Computed values

DFT-HSE06 gives the ordered Mg₀.₂₅Cd₀.₇₅Te(010) surface [Cm] (4.6-Å-thick slab) an E_surf of 0.20 J/m2.
r2SCAN+SOC gives the ordered Sn₀.₅Ge₀.₅(0001) surface [P6₃/mmc] (14.1 Å thick hydrogen-passivated film) a density of states within about 0.2 eV of the Fermi energy of 0.014 states/eV per atom.
r2SCAN+SOC predicts that Ga₄V₂Ca [I4/mmm] (remark: doubtful: it includes the strain energy of another functional's geometry) has an enthalpy of formation of -0.35 eV per atom.
DFT-HSE06 gives a neutral Cd_Zn center (site 2 of 2) in Zn₆CdMgO₈ [P3m1] (32-atom supercell) a calculated widest band gap in the vicinity of the Fermi level of 2.317 eV and a calculated ε(lowest unoccupied) − ε(highest occupied) of 2.317 eV.
DFT-r2SCAN predicts that the NiZrSi(001) surface [I4/mmm] (6.5-Å-thick slab) has an E_surf of 2.03 J/m2.
PET-OMat-S (machine-learned potential) gives Zn substituting for Si (next to 1 Ir, 1 Si and 7 Y) in Y2IrSi2 [C2/m] (1 in 12) a substitution energy E_sub of 1.29 eV.
PET-OMAD-S (machine-learned potential) gives Ga₂InAs₃ [C222₁] an average volume per atom of 24.5 Å3/atom.
DSH gives a S_Se center (3-fold site) in Cd₂BaCs₂Se₄ [C2/m] (sublattice concentration 1/12) a calculated widest band gap in the vicinity of the Fermi level of 3.110 eV and a calculated ε(lowest unoccupied) − ε(highest occupied) of 3.110 eV.